{"formula": "TaAuO₄", "sg": "C2/c", "xc": "r²SCAN", "enthalpy of formation [eV/atom]": -1.7}
{"formula": "Sc₂NiO₅", "sg": "P1̄", "xc": "HSE06", "remark": "the magnetic order is undecided", "maximum atomic magnetic moment μ_max [Bohr magnetons]": 0.84, "volume magnetization μ_0M [T]": 0.13, "energy advantage of parallel spin alignment over the best alternative arrangement [meV per magnetic atom]": 0.0}
{"formula": "CrMgSb", "sg": "P4/nmm", "xc": "r2SCAN+rVV10", "enthalpy of formation [eV/atom]": -0.3}
{"formula": "Sn₂InCuSiN₄", "sg": "P2₁/c", "xc": "r2SCAN+rVV10", "atomic volume [Å³/atom]": 15}
{"formula": "WZrNiN₄", "sg": "Pnma", "case": "without spin polarization", "xc": "r²SCAN", "density [g/cm³]": 7.68, "crystal binding energy relative to isolated atoms [eV/atom]": 5.93, "N(E_F) [per eV per atom]": 0.508}
{"formula": "ZnBaGe₃", "sg": "Pnma", "xc": "r²SCAN", "net spin moment [Bohr magnetons per atom]": 0.0}
{"formula": "WTiN₃", "sg": "R32", "xc": "r²SCAN", "enthalpy of formation [eV/atom]": -0.9}
{"formula": "TiSrO", "sg": "Ibam", "xc": "r²SCAN", "maximum atomic magnetic moment μ_max [Bohr magnetons]": 0.72, "volume magnetization μ_0M [T]": 0.00, "abs(P(E_F)) [%]": 0.00}